Computed values

wurtzite aluminium nitride (P6₃mc), B_Al-Nᵢ complex, charge +1, spin 1, about Cs symmetry, nucleus: Al with 4 N at 1.87 to 1.90 Å, 4.2 Å from the atom with the most spin, mean of 2 alike by DD-PBE0 on HSE06 geometries (remark: the ground state is unsure) → ²⁷Al quadrupolar coupling constant 2.21 MHz, ∫(ρ↑ − ρ↓) dV over the atom's Voronoi cell 0.007 electrons
alpha-Al2O3 (R-3c), C on O's site next to Ga on Al's site, charge +3, spin 1/2, about C1 symmetry, nucleus: Al with 5 O at 1.76 to 2.08 Å and 1 C at 2.16 Å, 2.16 Å from the atom with the most spin by DD-PBE0 on HSE06 geometries → ²⁷Al quadrupolar coupling constant 6.08 MHz, ∫(ρ↑ − ρ↓) dV over the atom's Voronoi cell 0.037 electrons